Simulation summary

Within rev-vdW-DF2, trigonal ordered W0.5Mo0.5Te2 (P-3m1) (under biaxial strain of +1.6% in the (0001) plane) is found to have a reciprocal of the direction-averaged inverse hole effective mass of 1.343 m_0 and an average in-plane stress (tensile positive) of 2.305 GPa.

Pb4Zr2Sb2O13 (Imm2) was studied in GLLB-SC (remark: doubtful), where its reciprocal of the direction-averaged inverse hole effective mass equals 1.204 m_0.

In2GaAlSe6 (Cm) was studied in DFT-PBE, where its reciprocal of the direction-averaged inverse hole effective mass equals 0.689 m_0.

Within MS2, rhombohedral ordered ScGa0.5Al0.5O3 (R3) (under biaxial strain of +1.5% in the (0001) plane) (remark: doubtful) is found to have a reciprocal of the direction-averaged inverse hole effective mass of 1.125 m_0.

Lu4Ti3O12 (R-3) (at 8 GPa) was studied in rev-vdW-DF2, where its reciprocal of the direction-averaged inverse hole effective mass equals 0.916 m_0.

hexagonal Y2MgTe4 (P-6m2) was studied in DFT (LDA), where its reciprocal of the direction-averaged inverse hole effective mass equals 0.680 m_0.

Within TASK, trigonal ordered W0.5Mo0.5S0.5Se1.5 (P3m1) is found to have a reciprocal of the direction-averaged inverse hole effective mass of 0.801 m_0.

Within PW91, rhombohedral ordered LiTa0.5Nb0.5O3 (R-3) (+2% [1-100] uniaxial strain, lateral dimensions fixed) (remark: doubtful) is found to have a reciprocal of the direction-averaged inverse hole effective mass of 1.832 m_0.

Within DFT-PBE, Ga2ScAlN4 (R3m) is found to have a reciprocal of the direction-averaged inverse hole effective mass of 0.683 m_0.

Within DFT (LDA), HgTiO2Cl2 (Pmm2) (remark: doubtful) is found to have a reciprocal of the direction-averaged inverse hole effective mass of 0.794 m_0.

Within DFT-PBE, orthorhombic Al2LuLaO6 (Pmma) (under biaxial strain of -2.4% in the (010) plane) (remark: doubtful) is found to have a reciprocal of the direction-averaged inverse hole effective mass of 1.429 m_0.

Within DFT-PBE, Pb2BiTaO6 (Fm-3m) is found to have a reciprocal of the direction-averaged inverse hole effective mass of 0.336 m_0.